Calculated properties

compound, space group, system, method, remark, result, measured
Zn2SiO4-II, -, -, PBEsol, -, theoretical largest energy gap near the Fermi level 2.752 eV; theoretical energy separation between the highest filled and lowest empty states 2.752 eV, "Zn2SiO4 (willemite, R-3): band gap = 5.4 eV"
(010) TlAg2AsS4 surface, #23, thickness t = 6.8 Å, r2SCAN, -, theoretical direct band gap 1.718 eV, -
TlSe-type InGaSe2, I4/mcm, "(100) surface, 12.2 Å film", PBEsol+D3, doubtful: it includes the strain energy of another functional's geometry, surface energy γ 0.34 J/m2, -
Sb6S4Se2Te3, Cm, "sheet, 2 layers", HSE06+D3(BJ), -, average electron effective mass 0.14 m0, -
(110) InAgPtSc surface, #216, thickness t = 4.7 Å, HSE06, -, theoretical energy band gap 0.00 eV, -
In5AsSb4, I-4, "(100) surface, 10.2 Å film", PBEsol, "doubtful: the cells may differ in a second way, such as a distortion that only some of them made, so their differences needn't come from the stated change", E_vac − E_CBM 4.02 eV, -
Pd5Te2, #12, -, PET-OMat-S (machine-learned potential), without LO-TO splitting, highest Γ-point phonon frequency 180 cm^-1, -
Au3Cu2, C2/m, "(001) surface, 13.4 Å film", optB88-vdW, -, electronic density of states near the Fermi level (within about 0.2 eV) 0.312 states/eV per atom, -
CoRu2Cr, #123, "neutral Ru_Cr, 32 atoms per supercell, pure elements as reference", SevenNet-0 (machine-learned potential), doubtful: it relaxed to a cell whose proportions differ from the given one's by over 8%, formation energy 0.36 eV, -
MnSrBaO4, #107, "In_Mn, substituted fraction x = 1/4", r2SCAN, -, net magnetic moment of the simulation cell (spin only) 2.07 Bohr magnetons; largest local spin magnetic moment μ_spin 2.562 Bohr magnetons, -
(110) CuMg4O5 surface, #139, thickness t = 4.2 Å, HSEsol, -, theoretical energy band gap 2.18 eV, -
InSc2AlN4, #10, -, HSE06, -, theoretical energy band gap 2.58 eV, -
(110) GaFeMn2 surface, #225, thickness t = 4.1 Å, SOGGA, -, magnetic moment 2.16 μB per atom, -
(100) MoNb3CN2 surface, #71, thickness t = 4.4 Å, HISS, doubtful, electronic density of states near the Fermi level (within about 0.2 eV) 0.246 states/eV per atom, -
CoTaSi, #62, -, r2SCAN, -, unit-cell edge length a 6.180 Å; lattice parameter b 3.630 Å; c-axis lattice parameter 6.973 Å, -
SnAl5Sr5, #187, "Hg_Al (3-fold site), substituted fraction x = 1/20", PET-MAD-S 1.6 (machine-learned potential), -, substitution energy E_sub -0.35 eV, -
InNiRbCl6, #149, -, HSE06, -, unit-cell edge length a 6.448 Å; c-axis lattice parameter 7.433 Å; crystallographic density Dx 2.926 g/cm^3; nearest-neighbor distance averaged over all atoms 2.539 Å; minimum distance between any two atoms 2.429 Å, -
HgTe, Cm, -, SOGGA11-X, -, theoretical energy band gap 1.35 eV, HgTe (phase not stated): band gap = 0.0 eV (zero-gap material)
MgCdZn5O7, R3m, "neutral Cd-on-Zn antisite (site 3 of 5), 42-atom cell, from the pure elements", PBEsol, -, formation energy 1.05 eV, -
Sn2Si7C, R3m, "neutral Sn vacancy (next to 3 C and 1 Si), 40-atom cell", r2SCAN+rVV10+SOC, -, electronic density of states near the Fermi level (within about 0.4 eV) 0.163 states/eV per atom, -
In4GeS3, #139, "neutral V_In (next to 1 Ge and 5 S), 32 atoms per supercell, pure elements as reference", HSE06, doubtful: it includes the strain energy of another functional's geometry, formation energy 0.07 eV, -
(100) InPS2Se2 surface, #5, thickness t = 11.8 Å, HSE12s, -, E_vac − E_CBM 4.15 eV, -
Al2Ga4P3As3, #6, -, r2SCAN, -, unit-cell edge length a 6.814 Å; lattice parameter b 3.934 Å; c-axis lattice parameter 9.642 Å, -
NbZr3C2N2, #166, "neutral Zr_Nb, 32 atoms per supercell, pure elements as reference", HSE06, doubtful: it includes the strain energy of another functional's geometry, formation energy -0.63 eV, -
Cu2AgNi, #139, -, r2SCAN, -, mean atomic volume 12.6 A^3/atom, -
MnK2Cl4Br2, #139, "In_Mn, substituted fraction x = 1/4", OFR2, "doubtful: the moment doesn't fit the electron count, so bands are partly filled on this k-mesh", net magnetic moment of the simulation cell (spin only) 9.33 Bohr magnetons; largest local spin magnetic moment μ_spin 2.937 Bohr magnetons, -
ZnMgO2, #59, -, SevenNet-0 (machine-learned potential), -, formation energy -2.04 eV atom⁻¹, -
SnCu8Ge, #89, -, PBEsol, -, electronic density of states near the Fermi level (within about 0.4 eV) 0.310 states/eV per atom; highest Γ-point phonon frequency of the simulation cell 271.8 cm^-1, -
wurtzite-stannite Cu2MgSiS4, -, "Ga_Mg, substituted fraction x = 1/4", LDA, doubtful: it includes the strain energy of another functional's geometry, substitution energy E_sub 2.35 eV, -
Bi3Ag4Ba2Sb, #21, "Pb_Bi (5-fold site), substituted fraction x = 1/9", HSE06, -, substitution energy E_sub 0.72 eV, -
BiSn2SbSe5, #8, "neutral Sn_Bi, 36-atom host supercell", BEEF-vdW, -, theoretical energy separation between the highest filled and lowest empty states 0.000 eV, -
CsZnI3, C2/m, -, HSE06, -, theoretical direct band gap 4.270 eV, -